| crystal | functional | mean free path of electrons at 300 K [nm] |
|---|---|---|
| AlB2-type NbB₂ | phonons alone in PBEsol, at 300 K | 7.7 |